When a W atom (in Cl3HSW; bonded to 3 Cl and S, and to O of the surface) of the adsorbed product of the step O-WCl4* + H2S → O-WCl3(SH)* + HCl (earlier: WCl5 binds at O-H and loses Cl as HCl) on α-cristobalite SiO2 (101) with silanol number α_OH = 4.9 nm⁻² (single silanols) (surface coverage 0.61 nm⁻²) is calculated with HSE06 ΔSCF on r2SCAN+rVV10 geometries (remark: its lab check passed, but had no case like this; its calibration, in a metal, may not carry over; the product may have lower forms; about the mean of a spin-split line; less sure for a transition metal in a compound), the W 4f7/2 binding energy (referenced to the vacuum level of the adsorbate-free surface, calibrated to one measured line) is 41.43 eV.
When a W atom (in F5W; bonded to 5 F, and to Co of the surface) of the adsorbed product of the step WF6 → WF5* + F* on clean Co(0001) surface (surface coverage 1.19 nm⁻²) is calculated with RPBE ΔSCF on r2SCAN+rVV10 geometries (remark: its lab check passed, but had no case like this; its calibration, in a metal, may not carry over; the product may have lower forms; about the mean of a spin-split line; less sure for a transition metal in a compound), the W 4f7/2 BE (vs. E_F, one-point calibration to experiment) is 33.64 eV.